Simulation summary

Compound & Case & Functional & Remark & Solution energy E_sol of La from hexagonal La2O3, with release of monoclinic HfO2 [eV per La] \\
\hline
unsupported 6-cation-layer (111) slab cleaved from ferroelectric o-HfO2 (Pca21) & c as the polar axis, per 1×2 cell of area 90 Å²: 2 La replacing Hf in the innermost layers, 1 O missing, negative surface decorated with 2 H⁺ and positive surface with as many OH⁻ & r2SCAN on r2SCAN+rVV10 geometries & not checked against measurements & 0.774 \\